DFT results

Q: What does DD-PBE0 give for the molecular O2 interstitial defect in low-density a-InGaZnO4 (5.53 g/cc) (next to a void, where at charge 0 it settles as molecular O2 in the triplet state, one O lacking metal bonds and the other forming a 2.38 Å bond to Zn) (remark: a learned potential made the glass; not checked against measurements, and a related check on crystals missed; one site in one model)?
A: The (0/2-) transition level below the conduction band is 0.83 eV, the (0/-) acceptor level below the conduction band is 1.03 eV and the (-/2-) double acceptor level below the conduction band is 0.62 eV.